Simulation summary

orthorhombic Hf₃Co₂RuB₃ [Amm2, no. 38] by PBEsol => atomic volume 12 Å³/atom
hexagonal close-packed Al, neutral nitrogen interstitial defect, 36-atom supercell by PBE => N(E) within ~0.4 eV of EF 0.401 states/eV per atom
WMoAl10 [P312], Pb substituting for Al (site 1 of 5), 10% Pb by PW91 => N(E) within ~0.4 eV of EF 0.267 states/eV per atom
Cu₂WP₂Cl₂, tantalum at the tungsten position in a sheet, substitution level 1/4 by r2SCAN => unit-cell parameter a 7.526 Å, lattice parameter b 8.030 Å, thickness between the outermost atoms 2.958 Å, average distance from the impurity site to the 4 nearest atoms 2.328 Å, relative change in area per atom 0.721 %
Al₄P₂S₃, slab cut parallel to the (112̄0) plane, ca. 8 Å thick, in the ordered crystal's own setting, outermost S sites occupied by Te by r2SCAN+D3(BJ) => calculated electronic band gap 0.0 eV
monoclinic Ga₅PAs₄ [Cm, no. 8], indium at the gallium position (site 3 of 5), substitution level 1/15 by LDA (remark: doubtful: it includes the strain energy of another functional's geometry) => substitution energy 0.4 eV
fcc Cu, neutral hydrogen interstitial defect, 27-atom supercell by PBEsol => N(E) within ~0.4 eV of EF 0.286 states/eV per atom
trigonal HfSSe [P3m1, no. 156], ultrathin sheet, 3-layer by LDA => electron affinity (EA) 5.4 eV
hexagonal VMoN₂ [P6₃/mmc, no. 194] by LDA => calculated electronic band gap 0.0 eV
alpha-Ta₂C, tungsten at the tantalum position, substitution level 1/18 by PET-OMAD-S (machine-learned potential) => substitution energy 0.8 eV
MgZn3O4 [Cm] by MACE-MPA-0+D3(BJ) (machine-learned potential) => atomic volume 12 Å³/atom
trigonal Ga₃AlN₂P₂ [P3m1, no. 156], neutral nitrogen monovacancy (next to 4 Ga), 32-atom host supercell, chemical potentials taken from the elemental phases by PBEsol => E_f 2.0 eV
zinc-blende SiGe [F4̄3m, no. 216], antimony at the silicon position, substitution level 1/16 by LDA => substitution energy 0.9 eV
orthorhombic TiGeSi(100) slab [Fdd2, no. 43], d_slab = 6.1 Å by PBE => work function φ 4.0 eV
TiP-type ZrAs [P63/mmc], Si substituting for As (site 1 of 2), 1 in 16 by PBEsol => N(E) within ~0.4 eV of EF 0.334 states/eV per atom
Hf2Mo2CN [Cmmm], (100) surface, 13.9 Å film by PBEsol => mean nearest-neighbour distance 2.113 Å, height difference between the highest and lowest nuclei in the film 12.99 Å, shortest interatomic distance 1.988 Å